PBEsol at r²SCAN's lattice predicts that a nearest-neighbor $\mathrm{P_{Ge}}$–$\mathrm{N_{O}}$ pair in alpha-quartz germanium dioxide (P3$_{1}$21, #152) (C1 geometry, q = 0) has a bond length r(P–N) in the defect centre of 1.552 angstrom.

r²SCAN on r²SCAN+rVV10 geometries gives one N2 molecule in a-CaMgSi$_{2}$O$_{6}$ (guest in the most stable position of one cell, its centre 2.45 Å from the nearest atom of the empty glass, nearest guest–host pair N–O at 2.63 Å) (remark: not checked against measurements; a learned potential made the glass) an E$_{sol}$ (vs. free gas, < 0 if bound) of 0.44 eV.

r²SCAN with semicore states predicts that an O atom (bonded to 2 In and 1 Ga at 1.86 to 2.23 Å) in amorphous mixed oxide of indium, gallium and zinc in the atomic proportions 1:4:1 (quenched, defect-free, sample ID 4) (remark: such values missed their lab check; a learned potential made the glass) has an electric quadrupole coupling constant C_Q of the O-17 nucleus of 4.80 MHz.

r²SCAN+rVV10 gives the band of the symmetric Ru-C stretch of CH bonded to two C and Ru (mixed with the Ru-O stretch of OH bonded to Ru and Si; one mode per cell) at the reacting site before the step O-H* + O-Ru(C5H5)* → (O)2Ru* + CpH (earlier: RuCp2 binds at O-H and loses Cp as CpH) on amorphous SiO2 with 4.1 OH per nm² (1.5 nm² cell) (remark: not checked against measurements; one small patch, and a learned potential made the glass; less sure, as it couples to atoms that were held) an IR intensity per cell with the field normal to the surface of 0.5 km/mol.

LAK on r²SCAN geometries predicts that the nearest metal to an H on metal at an O vacancy holding two H (charge +2) in a-In-Zn-O (cation ratio In:Zn = 5:1) (remark: such values missed their lab check, which had only other elements; a learned potential made the glass; some sites include a lasting rearrangement of the glass) has a mean absolute ¹¹⁵In NQCC (C_Q) for 4 sites occupied by In of 168 MHz, a smallest ¹¹⁵In NMR quadrupolar coupling magnitude C_Q among 4 sites where the atom in question is indium of 114 MHz, a maximum magnitude of the ¹¹⁵In quadrupolar coupling constant C_Q over 4 In sites of 275 MHz and a SD (1σ) of abs(C_Q) for ¹¹⁵In over 4 In sites of 73 MHz.

GGA-PBEsol gives the point defect $\mathrm{Cu_{i}}$ in baddeleyite-type hafnium oxide (defect charge of +1) a d(Cu–O) for the 4th nearest O atom of 2.42 angstrom, a spring constant along the line from copper to the 4th closest oxygen atom of 0.4 eV/Å², a d(Cu–O) for the 5th nearest O atom of 2.50 angstrom, a spring constant along the line from copper to the 5th closest oxygen atom of -0.4 eV/Å², a minimum copper–hafnium separation r$_{min}$ of 2.57 angstrom and a radial force constant of the shortest Cu–Hf pair of 5.4 eV/Å².

r²SCAN-D4/SMD//B3LYP-D4 with no outer waters and a literature proton hydration energy gives the reaction [Ce(C$_{2}$H$_{6}$O$_{7}$P$_{2}$)(H$_{2}$O)$_{7}$]²⁺ ⇌ [Ce(C$_{2}$H$_{6}$O$_{7}$P$_{2}$)(OH)(H$_{2}$O)$_{5}$]⁺ + H$_{2}$O + H⁺ in aqueous solution (ligand, in any protonation state: 1-hydroxyethane-1,1-diphosphonate) (remark: the same calculation in ωB97M-V/SMD missed its lab check; the method's mean absolute error on like measurements is 4.0 log units) a pK_a at 25 °C of -2.6.

rev-vdW-DF2 gives subsurface interstitial Cl under the Co/Si-terminated CoSi2(110) surface (1.2 Cl atoms/nm², most stable site up to 2.15 Å deep) (remark: metastable, as a structure with a displaced host atom lies over 1 eV lower) a largest atomic displacement in the host lattice of 0.86 angstrom and a host-lattice strain energy of 3.67 eV.

RPBE gives diffusion of F along the (11$\bar{2}$1)[1$\bar{1}$00] symmetric tilt GB in hcp Ru (remark: the same calculation in r2SCAN missed its lab check) an E$_{segr}$ vs the solute in its ground-state site in bulk Ru (<0 = bound) of -1.06 eV.

r²SCAN gives an O atom (bonded to 2 In and 1 Zn; 3.03 Å from the defect) at interstitial H (charge -1; as H on metal; nearest metals Zn at 1.6 Å, Zn at 2.4 Å, In at 2.7 Å, In at 3.3 Å and In at 3.4 Å) in a-In-Zn-O (cation ratio In:Zn = 2:1) (remark: such values missed their lab check; a learned potential made the glass; usually not the lowest form at this charge) an electric quadrupole coupling constant C_Q of the O-17 nucleus of 5.08 MHz and an asymmetry η$_{Q}$ of the quadrupole coupling tensor of 0.42.

r²SCAN+rVV10//rev-vdW-DF2 gives Rh(CH$_{2}$CHCH$_{2}$)(CO)$_{2}$* → Rh(CH$_{2}$CHCH)(CO)$_{2}$* + H* on the Si-terminated MnP-type RhSi(011) surface (b < a < c setting) with 12.6 Si nm⁻² preadsorbed (slab area 1.58 × 10⁻¹⁴ cm² per cell) (remark: the same calculation in rev-vdW-DF2 missed its lab check on clean surfaces' barriers; the surface itself rearranges; the search may have missed a lower arrangement of the layer) an E$_{TS}$ relative to the gas-phase reactant of -0.99 eV.

r²SCAN+rVV10 gives a surface S atom (bonded to 3 Zn; accepting an H bond from N, accepting an H bond from S; 2.0 Å below the adsorbate-free surface's top heavy atom) beside reacted NH3 (turned into NH4 (with H from the slab, with no bond to the surface)) on zb-ZnS(110) with one H$_{2}$S per outermost Zn, 1/3 dissociated into SH + H (coverage = 0.82/nm2) (remark: the surface is metastable, as it has a lower form; other products may be lower) a shortest S–Zn bond of 2.29 angstrom, a largest bonded S–Zn distance of 2.37 angstrom, a H-bond distance as acceptor, measured to the H on the donor S of 2.39 angstrom and a H-bond distance as acceptor, measured to the H on the donor N of 2.08 angstrom.

r²SCAN+rVV10 predicts that a bilayer of GaSe-type In2SSe (S-In-In-Se from the bottom) on InSe in AbbA AccA stacking (registry given bottom first, anions in caps, strained to a shared lattice constant a) (remark: not checked against measurements) has a relative stacking energy (reference: AbbA BaaB) of 88.12 meV per unit cell, an interlayer gap Δz between the interfacial atomic planes of 3.828 angstrom and a change in electrostatic potential from the bottom vacuum to the top vacuum of 190.3 mV.

HSE gives V_N near the interface of coherently strained Al$_{0.5}$Ga$_{0.5}$N on GaN(0001) (6.0 Å into the Al$_{0.5}$Ga$_{0.5}$N from interface 1, the Ga-face (0001) of GaN against Al$_{0.5}$Ga$_{0.5}$N, site bonded to 2 Al + 2 Ga) (remark: one site in one model) an integrated spin density in charge state +3 of 0.00 μ_B and a R$_{min}$(Ga-Ga) across the vacancy (charge +3) of 3.88 angstrom.

HISS gives an S-substituted two-Si-backed N dangling bond in the interface region of Si$_{2}$N$_{2}$O on Si(001) (0.4 Å into the a-Si$_{2}$N$_{2}$O from interface 1) (remark: one site in one model; not checked against measurements) a passivation reaction energy (negative if exothermic) exchanging atoms with orthorhombic S8 and N2 molecules (Fermi level at mid-gap of Si) of 0.40 eV.

binary-encounter-Bethe (BEB) theory on G0W0 levels//ωB97X-D3(BJ) gives gaseous GeF(hmds) (name: (bis(trimethylsilyl)amido)fluorogermanium) (remark: this method missed its lab check) a peak electron-impact total ionization cross section (TICS) of 32.3 Å².